{"formula": "m-HfO₂ (space group P21/c) with substitutional Gd at 12.5% and Ti at 6.25% of cation sites plus charge-compensating vacancies at 3.12% of O sites", "case": "zero external stress, random alloy modelled by one Hf₂₆Gd₄Ti₂O₆₂ SQS", "xc": "r2SCAN meta-GGA", "remark": "not checked against measurements", "mean high-frequency relative permittivity": 4.54}
{"formula": "m-HfO₂ (space group P21/c) with substitutional V at 3.12% of cation sites and N at 1.56% of anion sites", "case": "zero external stress, random alloy modelled by one Hf₃₁VO₆₃N SQS", "xc": "DFT (PBEsol)", "remark": "not checked against measurements", "mean high-frequency relative permittivity": 5.08}
{"formula": "tetragonal (P42/nmc) Hf0.5Zr0.5O2 with Al on 6.25% of the cation sites and W on 3.12% of the cation sites", "case": "stress-free, one quasi-random Zr15Hf14Al2WO64 cell", "xc": "DFT-LDA", "remark": "not checked against measurements; the tetragonal cell is distorted, and is tetragonal only on average; the cell is held, and may deform if free", "mean high-frequency relative permittivity": 5.30}
{"formula": "tetragonal (P42/nmc) phase of ZrO₂ doped with Ca on 3.12% of cation sites, with 1.56% of the O sites vacant for charge compensation", "case": "in-plane lattice fixed to the polar phase's (001) plane at -1% biaxial strain, most stable orientation of this phase, one Zr₃₁CaO₆₃ special quasirandom structure", "xc": "r2SCAN meta-GGA", "remark": "not checked against measurements", "mean high-frequency relative permittivity": 5.01}
{"formula": "tetragonal P42/nmc phase of Hf₀.₅Zr₀.₅O₂ with Y (3.12% of cation sites) and Sc (3.12% of cation sites), charge-balanced by vacancies on 1.56% of the O sublattice", "case": "zero external stress, random alloy modelled by one Hf₁₅Zr₁₅YScO₆₃ SQS", "xc": "r2SCAN meta-GGA", "remark": "not checked against measurements; the tetragonal cell is distorted, and is tetragonal only on average", "mean high-frequency relative permittivity": 4.80}
{"formula": "polar o-ZrO₂ with 6.25% of the cations replaced by Sr and 3.12% of the O sites left vacant as compensation", "case": "zero external stress, random alloy modelled by one Zr₃₀Sr₂O₆₂ SQS", "xc": "r²SCAN+rVV10", "remark": "not checked against measurements", "mean high-frequency relative permittivity": 4.92}
{"formula": "tetragonal P42/nmc phase of Hf₀.₅Zr₀.₅O₂ with La (6.25% of cation sites) and Ga (6.25% of cation sites), charge-balanced by vacancies on 3.12% of the O sublattice", "case": "zero external stress, random alloy modelled by one Hf₁₄Zr₁₄La₂Ga₂O₆₂ SQS", "xc": "DFT-LDA", "remark": "not checked against measurements; the tetragonal cell is distorted, and is tetragonal only on average; the cell is held, and may deform if free", "mean high-frequency relative permittivity": 5.24}
{"formula": "tetragonal (P42/nmc) ZrO2 with Ce on 6.25% of the cation sites", "case": "clamped to the polar phase's (111) plane at -1% biaxial strain, in its own lowest orientation, one quasi-random Zr30Ce2O64 cell", "xc": "DFT (PBEsol)", "remark": "not checked against measurements", "mean high-frequency relative permittivity": 5.74}
{"formula": "tetragonal Hf₀.₅Zr₀.₅O₂:Ce (P42/nmc, Ce at 12.5% of cations)", "case": "in-plane lattice fixed to the polar phase's (111) plane at 0% biaxial strain, most stable orientation of this phase, one Hf₁₄Zr₁₄Ce₄O₆₄ special quasirandom structure", "xc": "r2SCAN meta-GGA", "remark": "not checked against measurements; the tetragonal cell is distorted, and is tetragonal only on average", "mean high-frequency relative permittivity": 5.18}
{"formula": "polar Pca2₁ ZrO₂ with cation-site fractions of 3.12% Ca and 3.12% Mo", "case": "zero external stress, random alloy modelled by one Zr₃₀CaMoO₆₄ SQS", "xc": "DFT (PBEsol)", "remark": "not checked against measurements", "mean high-frequency relative permittivity": 5.62}
{"formula": "polar o-ZrO₂ co-doped with cation-site Ga (6.25%) and anion-site F (3.12%)", "case": "zero external stress, random alloy modelled by one Zr₃₀Ga₂O₆₂F₂ SQS", "xc": "r²SCAN+rVV10", "remark": "not checked against measurements", "mean high-frequency relative permittivity": 4.93}
{"formula": "Ca-Nb co-doped m-HfO₂ (P21/c), 3.12 cat% Ca and 6.25 cat% Nb", "case": "zero external stress, random alloy modelled by one Hf₂₉Nb₂CaO₆₄ SQS", "xc": "r²SCAN+rVV10", "remark": "not checked against measurements", "mean high-frequency relative permittivity": 4.68}
{"formula": "Y-Ta co-doped m-Hf₀.₅Zr₀.₅O₂ (P21/c), 12.5 cat% Y and 12.5 cat% Ta", "case": "zero external stress, random alloy modelled by one Hf₁₂Zr₁₂Y₄Ta₄O₆₄ SQS", "xc": "DFT-LDA", "remark": "not checked against measurements", "mean high-frequency relative permittivity": 5.17}
{"formula": "tetragonal (P42/nmc) ZrO2 with La on 12.5% of the cation sites, Ce on 6.25% of the cation sites and compensating vacancies on 3.12% of the O sites", "case": "stress-free, one quasi-random Zr26La4Ce2O62 cell", "xc": "DFT (PBEsol)", "remark": "not checked against measurements; the tetragonal cell is distorted, and is tetragonal only on average", "mean high-frequency relative permittivity": 5.60}
{"formula": "polar o-ZrO₂ with 12.5% of the cations replaced by Ce", "case": "zero external stress, random alloy modelled by one Zr₂₈Ce₄O₆₄ SQS", "xc": "r²SCAN+rVV10", "remark": "not checked against measurements", "mean high-frequency relative permittivity": 5.30}
{"formula": "In-Ta co-doped m-HfO₂ (P21/c), 6.25 cat% In and 6.25 cat% Ta", "case": "zero external stress, random alloy modelled by one Hf₂₈In₂Ta₂O₆₄ SQS", "xc": "r2SCAN meta-GGA", "remark": "not checked against measurements", "mean high-frequency relative permittivity": 4.60}
{"formula": "Hf₀.₅Zr₀.₅O₂ with the monoclinic P21/c structure, Tb acceptors on 12.5% of the cation sublattice, O-site vacancies (3.12%) providing charge compensation", "case": "zero external stress, random alloy modelled by one Hf₁₄Zr₁₄Tb₄O₆₂ SQS", "xc": "r²SCAN+rVV10", "remark": "not checked against measurements", "mean high-frequency relative permittivity": 4.61}
{"formula": "polar o-ZrO₂ with 6.25% of the cations replaced by Tb and 1.56% of the O sites left vacant as compensation", "case": "zero external stress, random alloy modelled by one Zr₃₀Tb₂O₆₃ SQS", "xc": "DFT-LDA", "remark": "not checked against measurements", "mean high-frequency relative permittivity": 5.41}
{"formula": "monoclinic (P21/c) HfO2 with Si on 12.5% of the cation sites, with the dopants clustered on neighbouring sites", "case": "stress-free, Hf28Si4O64 cell", "xc": "r²SCAN+rVV10", "remark": "not checked against measurements; the monoclinic phase is strongly distorted", "mean high-frequency relative permittivity": 4.45}
{"formula": "monoclinic HfO₂ of space group P21/c with a cation-site Si fraction of 6.25%, dopants filling adjacent cation planes in sequence normal to the polar phase's b axis", "case": "unstrained Hf₃₀Si₂O₆₄ supercell", "xc": "r2SCAN meta-GGA", "remark": "not checked against measurements", "mean high-frequency relative permittivity": 4.46}
{"formula": "tetragonal Hf₀.₅Zr₀.₅O₂:Ti (P42/nmc, Ti at 12.5% of cations)", "case": "zero external stress, random alloy modelled by one Hf₁₄Zr₁₄Ti₄O₆₄ SQS", "xc": "r²SCAN+rVV10", "remark": "not checked against measurements; the tetragonal cell is distorted, and is tetragonal only on average", "mean high-frequency relative permittivity": 5.06}
{"formula": "monoclinic (P21/c) Hf0.5Zr0.5O2 with Gd on 3.12% of the cation sites, Sc on 3.12% of the cation sites and compensating vacancies on 1.56% of the O sites", "case": "stress-free, one quasi-random Hf15Zr15GdScO63 cell", "xc": "DFT (PBEsol)", "remark": "not checked against measurements", "mean high-frequency relative permittivity": 5.07}
{"formula": "m-phase ZrO₂ (P21/c), Mo dopant at 12.5% of cation sites, compensating cation vacancies at 6.25% of cation sites", "case": "zero external stress, random alloy modelled by one Zr₂₆Mo₄O₆₄ SQS", "xc": "r²SCAN+rVV10", "remark": "not checked against measurements", "mean high-frequency relative permittivity": 5.07}
{"formula": "Sr-substituted HfO₂ in the tetragonal P42/nmc structure (6.25% of cation sites, filled layer by layer in adjacent planes normal to the polar phase's c axis) with charge-balancing vacancies on 3.12% of the O sublattice", "case": "unstrained Hf₃₀Sr₂O₆₂ supercell", "xc": "DFT-LDA", "remark": "not checked against measurements; the tetragonal cell is distorted, and is tetragonal only on average", "mean high-frequency relative permittivity": 5.06}